First-principles data

formula & case & functional & remark & result \\
\hline
reaction Ni(dmap)* → Ni(CH3N(CH3)CH2C(CH3)O)* + H* on Al-terminated Ni2Al3(10-11) & dmap: 1-dimethylamino-2-propoxide & optB88-vdW//rev-vdW-DF2 & the same calculation in rev-vdW-DF2 missed its lab check & activation energy from the adsorbed reactant 1.47 eV \\
reaction Al(dmap)Cl* → AlCl* + dmap* on Al/Cu-terminated θ-CuAl2(101) & dmap: 1-dimethylamino-2-propoxide & RPBE//rev-vdW-DF2 & - & activation energy from the adsorbed reactant 1.08 eV \\
the reaction Al(Me-amd)(CH3)* → Al(Me-amd)* + CH3* on Al-terminated NiAl(100) & Me-amd: N,N'-dimethylacetamidinate & optB88-vdW//rev-vdW-DF2 & the same calculation in rev-vdW-DF2 missed its lab check; the barrier may be too low, as DFT didn't follow the whole path & activation energy from the adsorbed reactant 1.13 eV \\
Ir(CH$_{2}$CHCH$_{2}$)$_{3}$* → Ir(CH$_{2}$CHCH$_{2}$)$_{2}$* + CH$_{2}$CHCH$_{2}$* on Ir(111) precovered with 7.4 O atoms/nm² & slab cell with a surface area of 1.61 nm² & r2SCAN+rVV10//rev-vdW-DF2 & the same calculation in rev-vdW-DF2 missed its lab check on clean surfaces' barriers & activation energy from the adsorbed reactant 0.19 eV \\
dissociation of adsorbed H$_{2}$O into OH* and H* on Rh(111) bearing 1.3 hexafluoroacetylacetonate per nm² & 1.57 nm² cell, hfac: hexafluoroacetylacetonate & rev-vdW-DF2 & this method missed its lab check on clean surfaces' barriers & activation energy from the adsorbed reactant 1.29 eV; activation barrier for the back reaction starting from separately adsorbed products 0.92 eV \\
reaction RhCl(CO)* → RhCl* + CO* on Si-terminated MnP-type RhSi(011) (axes b < a < c) precovered with 3.8 Cl per nm² & slab cell with a surface area of 1.58 nm² & r2SCAN+rVV10//rev-vdW-DF2 & the same calculation in rev-vdW-DF2 missed its lab check on clean surfaces' barriers; the barrier may be too high, as the path starts above the reactants' lowest state; the saddle has no imaginary mode on a rigid slab & activation energy from the adsorbed reactant 1.13 eV; activation barrier for the back reaction starting from separately adsorbed products 0.83 eV \\
the reaction CH3CH2CH2* → CH3CHCH2* + H* on Si/Ti-terminated Ti5Si3(0001) & - & optB88-vdW//rev-vdW-DF2 & the same calculation in rev-vdW-DF2 missed its lab check; the program warned about an electronic state & activation energy from the adsorbed reactant 0.90 eV \\
the reaction Ru(CO)2* → Ru(CO)* + CO* on Al/Ru-terminated RuAl(110) & - & optB88-vdW//rev-vdW-DF2 & the same calculation in rev-vdW-DF2 missed its lab check & activation energy from the adsorbed reactant 0.30 eV \\
the reaction SiHC(CH3)(NCH3)2* → SiC(CH3)(NCH3)2* + H* on Ni(111) & - & RPBE//rev-vdW-DF2 & the saddle is mainly another motion than the bond's breaking; further bonds break past the saddle & activation energy from the adsorbed reactant 0.11 eV \\
bond scission in adsorbed Ni(CH$_{2}$CHCH$_{2}$)$_{2}$ yielding Ni(CH$_{2}$CHCH$_{2}$)(CH$_{2}$CHCH)* + H* on the Ni/Si termination of NiSi(010) (Miller indices for b < a < c) & - & rev-vdW-DF2 & this method missed its lab check & activation energy from the adsorbed reactant 1.05 eV; apparent activation energy relative to the gas-phase reactant -2.38 eV \\
surface reaction AlH(CH$_{3}$)$_{2}$(a) → AlH(CH$_{3}$)(a) + CH$_{3}$(a) on Al-terminated Al$_{3}$Ta(110) with Ta preadsorbed at 17.9 atoms nm⁻² & slab cell with a surface area of 1.4 nm² & RPBE//rev-vdW-DF2 & it may split as it lands; the barrier may be too high, as the path starts above the reactants' lowest state; further bonds break past the saddle & activation energy from the adsorbed reactant 0.22 eV \\
dissociation of adsorbed HCHO into adsorbed HCO and H on Ru(0001) at an EtCp precoverage of 1.9 nm⁻² & slab cell with a surface area of 1.59 nm² & RPBE//rev-vdW-DF2 & - & activation energy from the adsorbed reactant 0.12 eV \\
the reaction Al(hfac)(CH3)2* → Al(hfac)(CH3)* + CH3* on Al/Cu-terminated η2-CuAl(001) (axes b < c < a) & hfac: hexafluoroacetylacetonate & RPBE//rev-vdW-DF2 & - & activation energy from the adsorbed reactant 0.57 eV; apparent activation energy relative to the gas-phase reactant -0.12 eV \\
the reaction Hf(cyclo[CCHCHCHCH])(NH)Cl* → Hf(cyclo[CCHCHCHCH])(NH)* + Cl* on Hf/N-terminated HfN(100) & - & rev-vdW-DF2 & this method missed its lab check & activation energy from the adsorbed reactant 1.00 eV \\
SiH$_{2}$I$_{2}$(ads) → SiH$_{2}$I(ads) + I(ads) on Si-terminated IrSi(011), axes b < a < c, at an F precoverage of 5.1 nm⁻² & slab cell with a surface area of 1.57 nm² & RPBE//rev-vdW-DF2 & it may split as it lands; the reactant is unbound in this method, so this means little & activation energy from the adsorbed reactant 0.80 eV \\
Mo(PF$_{3}$)$_{6}$(ads) → Mo(PF$_{3}$)$_{5}$(ads) + PF$_{3}$(ads) on Mo/Si-terminated t-MoSi$_{2}$(110) & - & RPBE//rev-vdW-DF2 & only an estimate, as no saddle converged; the reactant is unbound in this method, so this means little & activation energy from the adsorbed reactant 1.60 eV \\
the reaction SiH2I2* → SiHI2* + H* on Si-terminated NbSi2(10-12) precovered with 9.1 Cl per nm² & 1.53 nm² cell & rev-vdW-DF2 & this method missed its lab check on clean surfaces' barriers; the surface itself rearranges; the layer rearranges into a lower form than its reference; it may split as it lands; the layer has a lower arrangement that the search missed; counts from the reactant's rearranged layer; the top may be too high, as its layer is in a higher form than the reactant's; the search may have missed a lower arrangement of the layer; may include a further rebuilding of the surface & activation energy from the adsorbed reactant 1.86 eV \\
the reaction CH3CH(CH3)CH3* → CH3CH(CH2)CH3* + H* on Al-terminated γ-TiAl(110) precovered with 4.4 Al(CH3) per nm² & 1.37 nm² cell & rev-vdW-DF2 & this method missed its lab check on clean surfaces' barriers & activation energy from the adsorbed reactant 1.76 eV; activation barrier for the back reaction starting from separately adsorbed products 0.91 eV; apparent activation energy relative to the gas-phase reactant 1.43 eV; ΔE$_{a}$,app (covered − clean), with gas-phase reference states 0.20 eV \\
reaction Al(N(CH3)3)* → Al* + N(CH3)3* on Al-terminated D023-ZrAl3(110) & - & r2SCAN+rVV10//rev-vdW-DF2 & the same calculation in rev-vdW-DF2 missed its lab check & activation energy from the adsorbed reactant 0.57 eV \\
the reaction Mo((CH3)3CN)(N(CH3)2)2* → Mo((CH3)3CN)(N(CH3)2)* + N(CH3)2* on Mo/N-terminated β-Mo2N(001) & - & RPBE//rev-vdW-DF2 & the program warned about an electronic state; only an estimate, as no saddle converged & activation energy from the adsorbed reactant 0.32 eV \\
Si$_{3}$H$_{8}$* → SiH$_{3}$SiHSiH$_{3}$* + H* on Br-precovered, Si-terminated tetragonal WSi$_{2}$(112) (6.4 Br/nm²) & slab cell with a surface area of 1.24 nm² & optB88-vdW//rev-vdW-DF2 & the same calculation in rev-vdW-DF2 missed its lab check on clean surfaces' barriers; the surface itself rearranges; the layer has a lower arrangement that the search missed; the layer rearranges into a higher form than its reference, and a lower one may exist & activation energy from the adsorbed reactant 1.15 eV \\
surface reaction SiBr$_{2}$CH$_{3}$* → SiBrCH$_{3}$* + Br* over ZrSi$_{2}$(021), Si-terminated, axes c < a < b & - & optB88-vdW//rev-vdW-DF2 & the same calculation in rev-vdW-DF2 missed its lab check; the saddle has no imaginary mode on a rigid slab; further bonds break past the saddle & activation energy from the adsorbed reactant 0.33 eV \\
elementary step Ir(CO)* → CO* + Ir* on an Al/Ir-terminated IrAl(110) slab carrying 6.8 preadsorbed Al(CH$_{3}$) per nm² & slab cell with a surface area of 1.02 nm² & rev-vdW-DF2 & this method missed its lab check on clean surfaces' barriers; the barrier may be too high, as the path starts above the reactants' lowest state & activation energy from the adsorbed reactant 2.93 eV; ΔE$_{a}$,app (covered − clean), with gas-phase reference states -0.09 eV \\
CH$_{3}$CH$_{2}$I* → CH$_{3}$CHI* + H* on Mo(110) already carrying 10.7 × 10¹⁴ F adatoms/cm² & slab cell with a surface area of 1.12 nm² & r2SCAN+rVV10//rev-vdW-DF2 & the same calculation in rev-vdW-DF2 missed its lab check on clean surfaces' barriers; the layer has a lower arrangement that the search missed; the layer rearranges into a higher form than its reference, and a lower one may exist & activation energy from the adsorbed reactant 1.22 eV \\